Calculated properties

Q: What does Stillinger-Weber (force field) give for Zn5CdS4Te2 (space group Cm, no. 8)?
A: The bulk modulus is 80 GPa.

Task: estimate the MACE-MPA-0 (machine-learned potential) result for Ti2HfSb (space group P4/mmm, no. 123).
Answer: bulk modulus 121 GPa

Q: What does PBEsol give for NiAgCu2 (space group I-4m2, no. 119)?
A: The bulk modulus is 166 GPa.

Q: What does PET-MAD-S 1.6 (machine-learned potential) give for La2TeS (space group R3m)?
A: The bulk modulus is 66 GPa.

Task: estimate the BEEF-vdW result for BiAlO2S (space group P4mm, no. 99).
Answer: bulk modulus 106 GPa

Task: estimate the PET-MAD-S 1.6 (machine-learned potential) result for BaPb3Se4 (space group Cmmm).
Answer: bulk modulus 46 GPa

Q: What does PBEsol give for PbGeSiN4 (space group Imma)?
A: The bulk modulus is 205 GPa.

Q: What does PBEsol give for Ag2RaSiS4 (space group I-42m, no. 121)?
A: The bulk modulus is 57 GPa.

Task: estimate the PET-OMAD-S (machine-learned potential) result for MgZn2Se3 (space group Imm2).
Answer: bulk modulus 56 GPa

Task: estimate the MACE-MPA-0 (machine-learned potential) result for ordered Cd0.5Hg0.25Zn0.25S (space group Pmm2, no. 25).
Answer: bulk modulus 53 GPa

Q: What does PET-MAD-S 1.6 (machine-learned potential) give for TiNbIr6 (space group P4/mmm, no. 123)?
A: The bulk modulus is 272 GPa.

Task: estimate the PBEsol result for Fe6SnPb5 (space group Imm2, no. 44).
Answer: bulk modulus 82 GPa